Computed values

According to DFT (r2SCAN), a (001)-oriented Ag2PdN4O8 surface (P2_1/c) (top layer O (out of AgN2O), then O, AgN2 (out of AgN2O) and 3 O) has an isotropic surface stress f (tensile positive) of 0.2 N/m.

According to r2SCAN with HSE06 band edges, Ca vacancy in CaZrV2O8 (I-4m2) (in the growth that favours it most) (remark: further charges may be stable) has a formation energy (charge +4, Fermi level at VBM) of -0.03 eV, a formation energy (charge +3, Fermi level at VBM) of 0.70 eV, a formation energy (charge +2, Fermi level at VBM) of 1.93 eV, a formation energy (charge 0, Fermi level at VBM) of 4.21 eV and a formation energy (charge -2, Fermi level at VBM) of 7.27 eV.

According to DFT (r2SCAN), a (10$\bar{1}$1)-oriented RhSr$_{4}$O$_{6}$ surface (No. 167) (outermost layer Sr, subsurface 2 O) has an E$_{vac}$ − E$_{F}$ of 3.15 eV.

According to r2SCAN on a learned potential's paths, migration of the iron vacancy in Fe$_{13}$Ge$_{3}$ (No. 221) (path: the easiest) has a migration energy barrier of 0.32 eV.

According to r2SCAN with HSE06 band edges, the point defect Va$_{\mathrm{O}}$ in LiVO$_{5}$Te (No. 19) (site 4a at 0.18 0.68 0.08, in the growth that favours it most) (remark: further charges may be stable) has a defect formation enthalpy with the Fermi energy at midgap of 0.17 eV.

According to hybrid DFT (HSE06), the point defect Cl$_{\mathrm{O}}$ in AuOF (No. 148) has an ε(1+/0) − E$_{v}$ of 2.30 eV and an E$_{c}$ − ε(1+/0) of 0.93 eV.

At the hybrid DFT (HSE06) level, the point defect O$_{\mathrm{N}}$ in CaSr$_{2}$BN$_{3}$ (No. 123) (site 1a at 0 0 0) (remark: further charges may be stable) shows an ε(1+/0) − E$_{v}$ of 1.70 eV and an E$_{c}$ − ε(1+/0) of 0.00 eV.

According to hybrid DFT (HSE06), interstitial H in BaSr3F8 (Pm-3m) has an ε(1+/1-) − E$_{v}$ of 5.62 eV and an E$_{c}$ − ε(1+/1-) of 3.00 eV.

According to hybrid DFT (HSE06), the point defect H$_{\mathrm{i}}$ in Zn$_{3}$Ag$_{2}$F$_{8}$ (No. 12) has an ε(1+/1-) − E$_{v}$ of 3.18 eV and an E$_{c}$ − ε(1+/1-) of 0.41 eV.

According to r2SCAN with HSE06 band edges, the point defect Va$_{\mathrm{W}}$ in orthorhombic WO$_{3}$ (No. 60) (remark: further charges may be stable) has a ZPL position for hole capture by a center of charge -1 of 1.45 eV, a lattice relaxation energy for hole capture by the -1 charge state of 0.93 eV, an average phonon energy for hole capture in charge state -1 of 51 meV and a classical barrier height E$_{b}$ for nonradiative h⁺ capture at q = -1 of 0.07 eV.

According to r2SCAN with HSE06 band edges, the point defect Va$_{\mathrm{Cu}}$ in ordered CuInSe$_{1.5}$S$_{0.5}$ (No. 5) has an ε(0/1-) − E$_{v}$ of 0.04 eV and an E$_{c}$ − ε(0/1-) of 0.84 eV.

At the r2SCAN+U level, a (1 1 0)-oriented VHfO$_{4}$ surface (No. 12) (outermost layer O, subsurface O and V) shows a local moment on the vanadium atoms nearest the surface of 0.73 μ_B.